First-principles data

Within evGW0@PBEsol, AlF6Rb3 in No. 139 is found to have a calculated minimum vertical band gap of 9.769 eV.
Within HSE06 hybrid DFT, As4Bi2Ca3Sr3 in No. 189 is found to have a calculated minimum vertical band gap of 1.085 eV.
Within r2SCAN meta-GGA, C6H16Al2Cl4N2 in No. 2 (uniaxial [010] strain of +0.5%) is found to have a calculated minimum vertical band gap of 6.328 eV.
Within r2SCAN+rVV10, bismuthinite (Bi2S3) in Pnma (at 4 GPa) is found to have a calculated minimum vertical band gap of 1.382 eV. In the lab, Bi2S3 (Pnma) shows a smallest direct gap of 1.7 eV (electrodeposited film).
AlBGaP3 in No. 8 was studied in HSE06 hybrid DFT, where its calculated minimum vertical band gap equals 1.913 eV and its direction-averaged hole mass mh (harmonic mean) equals 0.294 mₑ.
MgSnPSb in I212121 was studied in r2SCANh, where its calculated minimum vertical band gap equals 1.246 eV.
Within rev-vdW-DF2, CdBrI in P63mc (at 4 GPa) is found to have a calculated minimum vertical band gap of 1.989 eV.
PbS in No. 186 (constrained to the PbSe lattice) was studied in HSE06 hybrid DFT, where its calculated minimum vertical band gap equals 0.914 eV. Experiment gives unstrained PbS (rocksalt, Fm-3m) a smallest direct gap of 0.41 eV (300 K, direct).
Within HSE06 hybrid DFT, Au2CaS4Si in No. 23 is found to have a calculated minimum vertical band gap of 3.095 eV.
HgPb3Se4 in No. 1 was studied in HSE06 hybrid DFT, where its calculated minimum vertical band gap equals 1.062 eV.
Within MS2, SrBaHf2O6 in P4/mmm is found to have a calculated minimum vertical band gap of 4.180 eV.
Within HSE12s, AsCaLi in No. 187 is found to have a calculated minimum vertical band gap of 1.804 eV.
Br6Cs2KY in No. 225 (+3.6% (001) biaxial strain) was studied in B3PW91, where its calculated minimum vertical band gap equals 5.760 eV.
Within HSE06+D3, C7H8As2O2 in Cc is found to have a calculated minimum vertical band gap of 1.575 eV.
Within HSE06 hybrid DFT, BiS2 in No. 12 (pressure: 1 GPa) is found to have a calculated minimum vertical band gap of 1.945 eV.
As2O2S3Sr2 in No. 12 was studied in DFT-LDA, where its calculated minimum vertical band gap equals 1.259 eV.